Computed values

With r2SCAN+rVV10, we obtain for RbNbS₂ (rubidium niobium sulfide) in P6₃/mmc a D_calc of 4.83 g/cm³, an E_compound − E_competing phases of 24 meV atom⁻¹ and an atomisation energy per atom of 4.82 eV atom⁻¹.
Calculations on Mo₂Ga₃BiLu₂O₁₂ in I4₁/acd with r2SCAN+U yield a D_calc of 7.77 g/cm³ and an E_compound − E_competing phases of 24 meV atom⁻¹.
With r²SCAN, we obtain for ScGaAs₂ (scandium gallium arsenide) in Pmc2₁ a D_calc of 4.33 g/cm³, an E_compound − E_competing phases of 326 meV atom⁻¹ and an atomisation energy per atom of 3.85 eV atom⁻¹.
With r²SCAN, we obtain for Pt₃Tl₂Se₂ (platinum thallium selenide) in R3̄m a D_calc of 12.08 g/cm³, an atomisation energy per atom of 4.03 eV atom⁻¹ and a DOS(E_F) of 0.54 per eV per atom.
With rev-vdW-DF2, we obtain for tetragonal BaC2 in I4/mmm a D_calc of 3.95 g/cm³ and an E_compound − E_competing phases of 122 meV atom⁻¹. Measurements on BaC2 (I4/mmm) find a density of 3.9 g/cm³ (X-ray density).
Calculations on InGe2P in Cm with r2SCAN+rVV10 yield a D_calc of 4.85 g/cm³, an E_compound − E_competing phases of 113 meV atom⁻¹ and an atomisation energy per atom of 3.64 eV atom⁻¹.
With r²SCAN, we obtain for ordered Hf₁.₅Ti₀.₅Ni in Fd3̄m a D_calc of 11.43 g/cm³, an atomisation energy per atom of 5.81 eV atom⁻¹ and a DOS(E_F) of 0.798 per eV per atom.
Calculations on Pd₆Au₂O₉ (palladium gold oxide) in P1̄ with r²SCAN yield a D_calc of 8.75 g/cm³, an atomisation energy per atom of 3.77 eV atom⁻¹ and a DOS(E_F) of 0.105 per eV per atom.
Calculations on chalcopyrite MgSiAs₂ with r²SCAN yield a D_calc of 3.59 g/cm³, an E_compound − E_competing phases of -21 meV atom⁻¹ and an atomisation energy per atom of 3.45 eV atom⁻¹.
Calculations on the Sr-Rh compound Sr₃Rh in C2/m with r2SCAN+rVV10 yield a D_calc of 3.66 g/cm³ and an atomisation energy per atom of 3.04 eV atom⁻¹.
With r²SCAN, we obtain for the Mo-Re-Tc compound Mo₃Re₂Tc₃ in R32 a D_calc of 13.17 g/cm³, an E_compound − E_competing phases of 36 meV atom⁻¹, an atomisation energy per atom of 6.32 eV atom⁻¹ and a DOS(E_F) of 0.84 per eV per atom.
With r²SCAN, we obtain for LiCu12Al16 in I-43m a D_calc of 5.05 g/cm³, an E_compound − E_competing phases of 96 meV atom⁻¹, an atomisation energy per atom of 3.79 eV atom⁻¹ and a DOS(E_F) of 0.28 per eV per atom.
Calculations on ordered Ga₀.₇₅Al₀.₂₅Sb₀.₅As₀.₅ in P4̄m2 with r2SCAN+rVV10 yield a D_calc of 5.14 g/cm³, an E_compound − E_competing phases of 31 meV atom⁻¹ and an atomisation energy per atom of 3.40 eV atom⁻¹.
With r²SCAN, we obtain for OsIr4Ga6Ge2 in I4122 a D_calc of 12.73 g/cm³, an atomisation energy per atom of 5.09 eV atom⁻¹ and a DOS(E_F) of 0.058 per eV per atom.
Calculations on ZnGaSnAs₃ (zinc gallium tin arsenide) in P2₁ with r2SCAN+rVV10 yield a D_calc of 5.49 g/cm³, an E_compound − E_competing phases of 17 meV atom⁻¹ and an atomisation energy per atom of 3.18 eV atom⁻¹.
Calculations on Pb₂MgS₃ (lead magnesium sulfide) in P4/mmm with r2SCAN+rVV10 yield a D_calc of 6.21 g/cm³ and an atomisation energy per atom of 3.77 eV atom⁻¹.